{"compound": "chalcopyrite GaAlN2", "method": "an optimally tuned hybrid (PBE-based, with a spin-orbit correction)", "theoretical lowest direct band gap minus fundamental band gap from the optimally tuned hybrid [eV]": 0.00}
{"compound": "Sc8InSe6S6", "space_group": "Pm", "method": "DFT-r2SCAN", "elongation of the Wulff polyhedron": 1.11, "ECS flatness": 5.72, "fraction of the Wulff shape covered by the predominant {hkl} family [%]": 74, "average surface energy γ_avg of the Wulff particle [J m-2]": 0.18, "formation energy of a 5-nanometer particle [eV per atom]": -1.894, "sphericity (Wulff construction)": 0.54}